Computed values

r2SCAN with HSE06 band edges predicts that a B dopant on a Si site in grossular (Ca3Al2Si3O12) (remark: further charges may be stable) has a number of unpaired spins in charge state 0 of 1 and a number of unpaired spins in charge state -1 of 0.00.